Simulation summary

DFT (PBEsol) predicts that MgCuPd2 [P4/mmm] has a lowest zone-centre optic mode frequency (negative when imaginary) of 99.16 cm⁻¹.

r2SCAN meta-GGA gives Rb2AcYTe4 [P2/m] a lowest zone-centre optic mode frequency (negative when imaginary) of 43.91 cm⁻¹, an average high-frequency dielectric constant of 5.357 and a directionally averaged long-wavelength refractive index of 2.314.

PET-OMAD-S (machine-learned potential) gives rhombohedral In<sub>4</sub>BNP<sub>4</sub> [R3m] a lowest zone-centre optic mode frequency (negative when imaginary) of 37.76 cm⁻¹.

r2SCAN meta-GGA gives monoclinic La<sub>4</sub>S<sub>2</sub>TeSeH<sub>4</sub> [C2/m] a lowest zone-centre optic mode frequency (negative when imaginary) of 81.99 cm⁻¹, an average high-frequency dielectric constant of 7.321 and a directionally averaged long-wavelength refractive index of 2.706.

r2SCAN meta-GGA gives monoclinic Cd<sub>3</sub>Zn<sub>2</sub>Se<sub>3</sub>STe [Cm] (under uniaxial strain of +2% in the [010] direction) a lowest zone-centre optic mode frequency (negative when imaginary) of 34.24 cm⁻¹.

rVV10 gives triclinic Si<sub>3</sub>GeTe<sub>4</sub>I<sub>4</sub> [P1] ((010) plane strained biaxially by -1.5%) a lowest zone-centre optic mode frequency (negative when imaginary) of 31.76 cm⁻¹.

r2SCAN meta-GGA gives monoclinic tantalum pentoxide [C2/m] a lowest zone-centre optic mode frequency (negative when imaginary) of 93.93 cm⁻¹.

PET-OMat-S (machine-learned potential) gives trigonal V<sub>2</sub>Fe [P-3m1] a lowest zone-centre optic mode frequency (negative when imaginary) of 228.3 cm⁻¹.